{"formula": "La2LuCoO6", "sg": "P21/c", "xc": "DFT-r2SCAN", "calculated VBM–CBM gap [eV]": 2.13}
{"formula": "GdOs2Si2B", "sg": "P4/mmm", "xc": "DFT-PBE", "calculated VBM–CBM gap [eV]": 0.00}
{"formula": "LaMnO3", "sg": "Pnma", "xc": "PBE+U", "calculated VBM–CBM gap [eV]": 0.14, "experimental value": "band gap = 1.1 eV (perovskite)"}
{"formula": "MgGa2S4", "sg": "I-4", "xc": "vdW-DF3-opt2", "calculated VBM–CBM gap [eV]": 2.62}